DFT results

Calculations on the recoil ejection of Si(NH2) from the surface of a-Si₂N₂O bearing 1.7 NH₂, 3.4 OH and 3.4 NH per nm² (kick along the outward normal to the group Si(NH2) as a whole, which has 2 Si-O and 1 Si-N bonds to the surface and whose Si lies 2.33 Å below the highest atom, 1.18 nm² cell at 0 K) with DFT (r2SCAN) (remark: a learned potential made the glass) yield a mean length of its Si-O bonds to the surface before the kick of 1.63 Å, a Si–N bond length to the surface before the recoil of 1.73 Å, a Si-N interatomic distance within the group, before the kick of 1.71 Å, a mean d_N-H within the group before the kick of 1.01 Å, a Σq_Bader of the group before the kick of 2.40 e and an initial Bader charge of the Si recoil atom of 3.16 e.